polar orthorhombic (Pca21) HfO2 with Yb on 6.25% of the cation sites and compensating vacancies on 1.56% of the O sites, stress-free, one quasi-random Hf30Yb2O63 cell, single domain, axis 1 the long one and 3 along the polarization as counted from fluorite
functional: LDA
remark: not checked against measurements
piezoelectric strain coefficient d33: -2.5 pm/V
piezoelectric strain coefficient d31: -0.9 pm/V
piezoelectric strain coefficient d32: -2.0 pm/V
piezoelectric strain coefficient d15: -1.2 pm/V
piezoelectric strain coefficient d24: 7.6 pm/V
d33,f (clamped film, along c): -3.45 pm/V

H at the Σ13 (510)[001] symmetric tilt grain boundary in bcc Mo, one solute atom per 0.76 nm²
functional: PBEsol
remark: only its sign in r2SCAN was checked against measurements
ΔW_sep per solute atom (Rice-Wang), solute at the most stable site of either fracture surface, negative for embrittlement: -0.28 eV

melt-quenched amorphous InGaZnO4 (quench rate 270 K/ps), Zn atom (neighbours O at 1.92, 1.96 and 1.97 Å; H at 1.78 Å; nearest metal Ga at 2.97 Å; 1.78 Å from the defect) at an O vacancy holding one H (charge +1; as H on metal; the missing O was bonded to 2 In and 2 Zn; nearest metals Zn at 2.0 Å, Zn at 2.0 Å, In at 2.1 Å, Zn at 3.2 Å and Ga at 3.3 Å)
functional: HSE06 on r2SCAN geometries
remark: such values missed their lab check; a learned potential made the glass; includes a lasting rearrangement of the glass
electric quadrupole interaction constant C_Q(⁶⁷Zn): -14.0 MHz
electric field gradient asymmetry parameter: 0.57

abstraction reaction NbI5 + CH3 → NbI4 + CH3I in the gas phase
functional: CCSD(T)//ωB97X-D3(BJ)
remark: the same calculation in ωB97M-V missed its lab check on transition metals' reaction enthalpies
reaction enthalpy ΔHr (298 K): -104.8 kJ/mol

the gas-phase reaction ReF → Re + F
functional: PBE0-D3(BJ)
remark: a ground state's spin is unsure
length of the Re-F bond to the dissociating ligand before dissociation: 1.828 Å
total Wiberg-Mayer bond order to the leaving ligand: 0.93
relaxed bond stiffness (inverse compliance) of the bond being cleaved: 518 N/m
Bader fragment charge of the leaving ligand before dissociation: -0.62 e
electronic dissociation energy to unrelaxed fragments: 401 kJ/mol

dissociation of adsorbed CH3CH2CH2CH3 into adsorbed CH3CH2CH2CH2 and H on Mo/Si-terminated tetragonal MoSi2(110)
functional: harmonic transition-state theory on r2SCAN+rVV10//rev-vdW-DF2
remark: the same calculation in rev-vdW-DF2 missed its lab check on barriers
log10 of the rate constant of the forward reaction in s⁻¹ at 200 °C: 1.7
log10 of the rate constant of the forward reaction in s⁻¹ at 300 °C: 3.6
log10 of the rate constant of the forward reaction in s⁻¹ at 400 °C: 4.9
log₁₀(k_−1/s⁻¹), reverse step, per site with θ = 1 for each reacting adsorbate, T = 300 °C: 6.4
reactive sticking coefficient at 300 °C (log10): -7.4

hcp Ru(0001) under a thin melt-quenched RuO2 layer, layer of 41 atoms per nm², mean of 2 samples, 101 Å² surface cell
functional: LAK + Boltzmann transport
remark: the same calculation in r2SCAN missed its lab check; a learned potential made the layer
fraction of drift momentum lost in surface scattering, 1 - p (0 if specular): 0.681
one surface's contribution to (ρ − ρ0)d in a thick film: 4.88 μΩ cm nm

w-AlN(0001) capacitor with SrO-terminated SrMoO3(001) electrodes under short-circuit boundary conditions, 8 cation planes thick, cubic perovskite SrMoO3 strained to fit the film, single domain
functional: PBEsol on r2SCAN+rVV10 geometries
remark: the same calculation in HSE06 missed its lab check; an electrode reconstructed; an interface reacted; sensitive to spin
Schottky barrier for electrons ΦBn (P away from the contact): 3.51 eV
electron barrier Φe at the interface with positive bound polarization charge: 0.30 eV
hole Schottky barrier height with polarization pointing away from the interface: 0.59 eV
p-type Schottky barrier with polarisation pointing towards the interface: 3.79 eV

interstitial Cl in a non-crystalline In-Ga-Zn mixed oxide (In:Ga:Zn = 10:1:1 by moles of metal), charge -1, as a chloride ion, with Cl bonded to Zn at 2.37 Å, In at 2.72 Å
functional: r²SCAN
remark: a learned potential made the glass
highest local vibrational mode frequency of the defect (harmonic, frozen host): 217 1/cm
QTAIM charge of that Cl atom: -0.69 e

initially clean, siloxane-terminated α-quartz SiO2(0001) surface after adsorption of 3.5 HBr molecules per nm², removal of one surface atom as H2O(g), 1.44 nm² surface cell
functional: RPBE//r2SCAN+rVV10
remark: not checked against measurements; a rebuilt layer, which a real surface needn't reach; an upper bound
E_removal (easiest site found, any ligands from the surface): 0.76 eV

H/diamond(100), coverage 15.8 H nm⁻², adsorbed on the clean 2×1 reconstruction with symmetric dimers, removal of one surface atom as CH2(g), 1.01 nm² surface cell
functional: HSE06//r2SCAN+rVV10
remark: not checked against measurements; an upper bound; r2SCAN+rVV10's magnetism here may be an artefact
E_removal (easiest site found, any ligands from the surface): 10.32 eV

titanium nitride in Fm-3m, free-standing (100) nanofilm (thickness 0.21 nm), 1-atom-thick layer
functional: r²SCAN
remark: magnetic here, unlike the bulk, perhaps spuriously; another spin state competes
N(EF): 0.620 states/(eV atom)

reaction of adsorbed AlH3Br with adsorbed WBr4 to form adsorbed WHBr4 and AlH2Br on W(110)
functional: harmonic transition-state theory on r2SCAN+rVV10//rev-vdW-DF2
remark: the same calculation in rev-vdW-DF2 missed its lab check on barriers; the path may rise further; only an estimate, as no saddle converged; a reactant or product has no intact minimum
base-10 logarithm of the per-site forward rate constant in s⁻¹ at 200 °C and unit coverages: 5.2
base-10 logarithm of the per-site forward rate constant in s⁻¹ at 300 °C and unit coverages: 6.4
base-10 logarithm of the per-site forward rate constant in s⁻¹ at 400 °C and unit coverages: 7.3

CHCHCH/Co(0001)
functional: r2SCAN+rVV10//rev-vdW-DF2
remark: the same calculation in rev-vdW-DF2 missed its lab check
formation energy referenced to gas-phase CH4 and H2: 3.33 eV

one Al atom on free-standing pristine monolayer 1H-WSe2, at 4% biaxial tension
functional: RPBE on r2SCAN+rVV10 geometries
remark: the same calculation in r2SCAN+rVV10 missed its lab check
E_ads at the most favorable site, referenced to the isolated atom, positive for binding: 0.61 eV
penetration transition-state energy vs. free atom: 0.73 eV

amorphous Si3N4, surface groups: 4.3 NH2/nm² + 4.3 NH/nm², reaction [C2H3O2]* + MoCl5 → Cl* + [C2H3O2]MoCl4 at a full inhibitor layer of acetic acid (bound by AcOH + NH2* → C2H3O2* + NH3; 4.3 per nm²), 10 Pa gas pressure, 1.16 nm² cell
functional: transition-state theory on rev-vdW-DF2//r2SCAN+rVV10
remark: not checked against measurements; an unconfirmed saddle; its edge-sharing tetrahedra may be unusually reactive; one patch of a glass that a learned potential made; the slab has a lower form; with estimated vibrations
log10(r_net / s⁻¹) per site at 250 °C, competing reactions neglected: -14.3
log10(r_net / s⁻¹) per site at 400 °C, competing reactions neglected: -11.5
log10(r_net / s⁻¹) per site at 550 °C, competing reactions neglected: -9.8